In5NP2As2 in Cm
functional: PBEsol
E_form: -0.09 eV per atom

La8Zn in I4/mmm, (110) surface, 15.1 Å film
functional: HSE06
remark: doubtful
density of electronic states g(E) within roughly 0.2 eV on either side of the Fermi level: 1.050 states/eV per atom

Pt4Cu5Ge in P-1, (100) facet, slab thickness = 8.5 Å
functional: r2SCAN
nearest-neighbor distance averaged over all atoms: 2.488 Å
film thickness measured between the outermost atomic centers: 7.613 Å
shortest interatomic contact: 2.395 Å

Ru3CoNiAl5 in P4mm, (110) facet, slab thickness = 4.2 Å
functional: PBEsol
density of electronic states g(E) within roughly 0.2 eV on either side of the Fermi level: 1.102 states/eV per atom
spin polarization near the Fermi level: -22.06 %
maximum local spin moment: 1.130 μB